{"formula": "RbHf5Ti2N8", "sg": "P-6m2", "xc": "r2SCAN", "calculated density [g/cm³]": 10.17, "cohesive energy (E_coh) [eV atom⁻¹]": 6.72, "electronic density of states at the Fermi level N(EF) [per eV per atom]": 0.186}
{"formula": "NbHf6GdO16", "sg": "P1, No. 1", "xc": "r2SCAN", "shear modulus μ [GPa]": 91, "modulus of elasticity in tension [GPa]": 230}
{"formula": "ThTc4Ge2", "sg": "Pnnm", "xc": "RPBE", "remark": "−1.26 eV on another face", "RPBE adsorption energy of N [eV]": -0.99}
{"formula": "(001)-oriented tetragonal Fe2B surface", "xc": "r2SCAN", "γ_surf [J/m^2]": 2.8}